DFT (r2SCAN) predicts that Zn$_{12}$AuHf$_{11}$O$_{36}$ (011) (P1) (remark: may be polar) has a γ$_{surf}$ of 1.4 J/m².